{"compound": "the reaction NH* + O* → OH* + N* on Ir(100)", "method": "rev-vdW-DF2", "N–H distance in the transition state, breaking bond [Å]": 1.24, "TS H···O distance (bond formation) [Å]": 1.25, "magnitude of the imaginary vibrational wavenumber at the saddle point, slab kept rigid [cm⁻¹]": 1136, "net QTAIM charge on the adsorbate in the transition state [e]": -1.14, "zero-point energy correction to the forward activation energy [eV]": -0.10}
{"compound": "the reaction N2H4* → NH2NH* + H* on Mo(110) precovered with 1.7 C6H6 per nm²", "system": "1.75 nm² cell", "method": "rev-vdW-DF2", "N–H distance in the transition state, breaking bond [Å]": 1.29, "magnitude of the imaginary vibrational wavenumber at the saddle point, slab kept rigid [cm⁻¹]": 1159, "net QTAIM charge on the adsorbate in the transition state [e]": -0.35, "zero-point energy correction to the forward activation energy [eV]": -0.16}
{"compound": "the reaction Hf(NH2)Cp2Cl* → HfCp2(NH)Cl* + H* on Hf/N-terminated HfN(100)", "method": "rev-vdW-DF2", "N–H distance in the transition state, breaking bond [Å]": 1.47, "magnitude of the imaginary vibrational wavenumber at the saddle point, slab kept rigid [cm⁻¹]": 1212, "net QTAIM charge on the adsorbate in the transition state [e]": -0.72, "zero-point energy correction to the forward activation energy [eV]": -0.12}
{"compound": "HN(CH3)2(ads) → N(CH3)2(ads) + H(ads) on Ti5Si3(0001) with mixed Si/Ti termination", "method": "rev-vdW-DF2", "remark": "the program warned about an electronic state", "N–H distance in the transition state, breaking bond [Å]": 1.37, "magnitude of the imaginary vibrational wavenumber at the saddle point, slab kept rigid [cm⁻¹]": 1274, "net QTAIM charge on the adsorbate in the transition state [e]": -0.47, "zero-point energy correction to the forward activation energy [eV]": -0.22}